{"formula": "aqueous conversion of [Ba(C2H4O7P2)(H2O)4]²⁻ (distorted capped trigonal prismatic, singlet, ligand bound by 3 phosphoryl O, protonated at alcohol O) to [Ba(C2H5O7P2)(OH)(H2O)5]²⁻ (dodecahedral, singlet, ligand bound by 2 phosphoryl O, protonated at alcohol O and phosphoryl O)", "case": "balanced by liquid water; ligand, in any protonation state: 1-hydroxyethane-1,1-diphosphonate", "xc": "ωB97M-V/SMD//B3LYP-D4 with no outer waters", "remark": "not checked against measurements", "standard Gibbs energy change at 25 °C [kJ mol⁻¹]": 26.0}
{"formula": "zinc-blende SiGe", "sg": "No. 216", "case": "Ta_Si defect, an ordered alloy, charge -1, spin 1, about Td symmetry, nucleus: Si with 4 Ge at 2.40 Å, 6.8 Å from the atom with the most spin, mean of 12 alike", "xc": "hybrid DFT (HSE06)", "remark": "the isotropic part lacks core polarization", "²⁹Si principal hyperfine coupling constant (smallest in magnitude) [MHz]": -0.81, "intermediate-magnitude principal value of the ²⁹Si hyperfine tensor [MHz]": -0.82, "²⁹Si HF tensor principal value A_ii (largest in magnitude) [MHz]": -0.95}
{"formula": "amorphous oxide with a metal composition of In:Ga:Zn = 2:1:2", "case": "O atom (bonded to 1 In, 1 Ga and 2 Zn; 2.85 Å from the defect) at an O vacancy with one H 3.5 Å away (charge -1; as H on metal; the missing O was bonded to 2 In and 1 Zn; the metals nearest to the vacant site are In at 1.6 Å, Zn at 1.7 Å, Zn at 1.8 Å, In at 3.6 Å and Zn at 4.0 Å)", "xc": "LAK on r²SCAN geometries", "remark": "such values missed their lab check; a learned potential made the glass; metals trap two of the electrons, and in HSE06 such forms are almost never as stable as charge +1", "C_Q(¹⁷O) [MHz]": 1.64}
{"formula": "InP (indium phosphide)", "case": "Au_In defect, most stable geometry for each charge state", "xc": "hybrid DFT (HSE06)", "remark": "the spin is unsure", "Fermi level above E_V at which the stable charge state changes between 0 and -1, for a hydrostatic volume change of -1.5% [eV]": 0.454, "Fermi level above E_V at which the stable charge state changes between 0 and -1, for a hydrostatic volume change of +1.5% [eV]": 0.458, "thermodynamic transition level 0/-1 above the valence band edge for -2% biaxial strain on (001), in the most stable defect orientation [eV]": 0.432, "thermodynamic transition level 0/-1 above the valence band edge for +2% biaxial strain on (001), in the most stable defect orientation [eV]": 0.273, "Fermi level above E_V at which the stable charge state changes between 0 and -1, for the lowest-energy defect orientation at -1% strain under uniaxial stress along [110] [eV]": 0.379, "Fermi level above E_V at which the stable charge state changes between 0 and -1, for the lowest-energy defect orientation at +1% strain under uniaxial stress along [110] [eV]": 0.439}
{"formula": "pristine GaAs (110) facet", "case": "C atom (bonded to 3 H and Pt; C-Pt 2.06 Å; one of 2 alike) of intact adsorbed Pt(MeCp)Me3, areal coverage of 0.74 per square nanometer", "xc": "HSE06 ΔSCF on r²SCAN+rVV10 geometries", "remark": "its lab check passed, but had no case like this; partly dissociated, with a bond stretched by over 18%; a charge-transfer final state, so the main line may lie higher", "C 1s core ionization energy (relative to the vacuum level of the surface with no adsorbate, calibrated using one experimental peak) [eV]": 288.43}
{"formula": "formation of CH3COOH and Si(OH)3(OSbH2) from CH3C(O)OOH and Si(OH)3(SbH2) in aqueous solution", "case": "undissociated solutes at 1 mol L⁻¹ in pure water, no explicit solvent molecules", "xc": "ωB97M-V/C-PCM//B3LYP-D4", "remark": "checked against only a few measurements", "Gibbs free energy of reaction at 25 °C [kJ mol⁻¹]": -427.0}
{"formula": "amorphous Ga-Zn-O with Ga:Zn = 5:1", "case": "Ga atom (bonded to 5 O; to 6 O without the defect; 3.68 Å from the defect) at an O vacancy (charge 0; the missing O was bonded to 3 Ga; nearest metals Ga at 1.5 Å, Ga at 1.5 Å, Ga at 2.4 Å, Ga at 2.9 Å and Ga at 3.3 Å)", "xc": "HSE06 on r²SCAN geometries", "remark": "such values missed their lab check; a learned potential made the glass", "quadrupole interaction constant C_Q of the ⁷¹Ga nucleus [MHz]": -20.8}
{"formula": "alpha-Al2O3", "sg": "R-3c", "case": "Ga on Al's site next to interstitial H, charge 0, spin 1/2, about C3 symmetry, nucleus: O with 4 Al at 1.87 to 1.99 Å and 1 H at 2.02 Å, 2.02 Å from the atom with the most spin, mean of 3 alike", "xc": "r²SCAN on HSE06 geometries", "remark": "this charge is never the stable one", "eQV_zz/h at the ¹⁷O nucleus [MHz]": 2.11, "atomic spin population (Voronoi partitioning) [electrons]": 0.051}
{"formula": "diffusion of the pair of substitutional Cl and a vacancy on Rh sites along the Σ3 (111)[1-10] symmetric tilt grain boundary in CsCl-type RhAl", "xc": "RPBE", "remark": "not checked against measurements", "defect segregation energy, E_seg, from the RhAl bulk to the boundary (negative for attraction) [eV]": -1.31}
{"formula": "CdI2-type hafnium disulfide", "case": "B_S defect", "xc": "r²SCAN+rVV10 with HSE06 band edges", "remark": "a charge may not be stable; a further charge may be stable", "lowest charge state that is stable [e]": -3}
{"formula": "the aqueous reaction HCl + Zr(OH)3(OZrF2(OH)) → ZrF2Cl(OH) + Zr(OH)4", "case": "undissociated molecules at 1 mol/L in pure water, no explicit solvent", "xc": "LC-ωPBE-D3(BJ)/SMD//B3LYP-D4", "remark": "checked against only a few measurements", "Gibbs free energy of reaction at 25 °C [kJ mol⁻¹]": -17.4}
{"formula": "the reaction Si2Cl6* → SiCl2SiCl3* + Cl* on Si-terminated C54-TiSi2(111) precovered with 1.7 C6H6 per nm²", "case": "1.82 nm² cell", "xc": "r²SCAN+rVV10//rev-vdW-DF2", "remark": "the same calculation in rev-vdW-DF2 missed its lab check on clean surfaces' barriers; the clean surface's cell may differ in width; it binds differently on the clean surface", "change in transition-state energy from the clean surface, with both energies relative to the gas [eV]": -0.32}